DFT results

[rev-vdW-DF2] decomposition of surface-bound SiHOH to surface-bound SiOH and hydrogen adatom on Ru(10-11) (remark: this method missed its lab check): forward activation barrier from the adsorbed reactant = 0.02 eV
[RPBE//rev-vdW-DF2] H abstraction from adsorbed AlH3(N(CH3)3), giving AlH2(N(CH3)3)* + H*, on Co(0001) (remark: it probably has a faster way to split): forward activation barrier from the adsorbed reactant = 0.06 eV, apparent activation energy relative to the gas-phase reactant = -1.63 eV
[r²SCAN+rVV10//rev-vdW-DF2] acac loss from adsorbed SiIOC(CH3)(CHC(CH3)(O)), giving acac* + SiI*, on Ni/Si-terminated NiSi(111), acac: acetylacetonate (remark: the same calculation in rev-vdW-DF2 missed its lab check; the barrier may be too low, as DFT didn't follow the whole path): forward activation barrier from the adsorbed reactant = 0.62 eV
[r²SCAN+rVV10//rev-vdW-DF2] Mo(CH2CHCH2)(CO)2* dissociation into Mo(CH2CHCH2)(CO)* and CO* on Mo(321) (remark: the same calculation in rev-vdW-DF2 missed its lab check; the saddle has no imaginary mode on a rigid slab): forward activation barrier from the adsorbed reactant = 0.53 eV